Simulation summary

hexagonal LaMgAl₁₁O₁₉ (lanthanum magnesium hexaaluminate) (No. 186); DFT-r2SCAN; nearest neighbours (Al–O) 1.77 Å; nearest neighbours (Mg–O) 1.91 Å; nearest neighbours (La–O) 2.65 Å
tetragonal MoRh₂Pt₆ (No. 136); DFT-r2SCAN; nearest neighbours (Rh–Pt) 2.67 Å; nearest neighbours (Mo–Rh) 2.70 Å; nearest neighbours (Mo–Pt) 2.72 Å
monoclinic AgAu₂Zn₄ (No. 11); DFT-r2SCAN; nearest neighbours (Zn–Zn) 2.45 Å; nearest neighbours (Au–Zn) 2.61 Å; nearest neighbours (Ag–Zn) 2.64 Å
rhombohedral Cs₂MnCr₃F₁₂ (No. 166); r2SCAN+U; nearest neighbours (Cr–F) 1.92 Å; nearest neighbours (Mn–F) 2.11 Å; nearest neighbours (Cs–F) 3.16 Å
tetragonal Ag₂AuSb (No. 139); DFT-r2SCAN; nearest neighbours (Ag–Ag) 2.96 Å; nearest neighbours (Au–Sb) 2.96 Å
tetragonal TiFeNi₆ (No. 123); DFT-r2SCAN; nearest neighbours (Ni–Ni) 2.48 Å; nearest neighbours (Fe–Ni) 2.49 Å; nearest neighbours (Ti–Ni) 2.51 Å
Rb2OsO2Br4 (I4/mmm); r2SCAN+rVV10; nearest neighbours (Os–O) 1.73 Å; nearest neighbours (Os–Br) 2.56 Å; nearest neighbours (Rb–Br) 3.49 Å
triclinic KH₂C₁₀O₈S₄ (No. 2); DFT-r2SCAN; nearest neighbours (H–O) 1.14 Å; nearest neighbours (C–O) 1.22 Å; nearest neighbours (C–C) 1.36 Å; nearest neighbours (C–S) 1.72 Å; nearest neighbours (K–O) 2.69 Å
tetragonal MgAuAl₃ (No. 107); DFT-r2SCAN; nearest neighbours (Au–Al) 2.49 Å; nearest neighbours (Mg–Au) 2.92 Å
Mg2GaAl9 (P4/mmm); DFT-r2SCAN; nearest neighbours (Al–Al) 2.85 Å; nearest neighbours (Ga–Al) 2.85 Å; nearest neighbours (Mg–Al) 2.88 Å
hexagonal Ti₂MnCo₃ (No. 194); DFT-r2SCAN; nearest neighbours (Co–Co) 2.34 Å; nearest neighbours (Mn–Co) 2.38 Å; nearest neighbours (Ti–Co) 2.69 Å
hexagonal Ca₃AuAl₃Sn₂ (No. 189); DFT-r2SCAN; nearest neighbours (Au–Al) 2.79 Å; nearest neighbours (Al–Sn) 2.91 Å; nearest neighbours (Ca–Au) 3.02 Å